{"compound": "CaPd2As3P", "space_group": "Imm2", "method": "HSE06", "remark": "doubtful: the cell and its end members may not have kept one structure", "CaPd2P4–CaPd2As4 mixing energy (I4/mmm endmembers as reference) [meV atom⁻¹]": 12.93}
{"compound": "CaPd2As2P2", "space_group": "Immm", "method": "rev-vdW-DF2", "remark": "doubtful: the cell and its end members may not have kept one structure", "CaPd2P4–CaPd2As4 mixing energy (I4/mmm endmembers as reference) [meV atom⁻¹]": 31.82}